Computed values

CF2I⁺ formation from gas-phase CF3I (e⁻ + CF3I → CF2I⁺ + F + 2e⁻)
functional: B2GP-PLYP-D3(BJ)//ωB97X-D3(BJ)
remark: this method's mean absolute error is over its lab check's limit
thermochemical threshold energy at 0 K: 13.09 eV

Ni/Ir(111) surface alloy with 0.25 ML Ni in the top layer
functional: RPBE
remark: the added element's arrangement is assumed
work function: 5.2 eV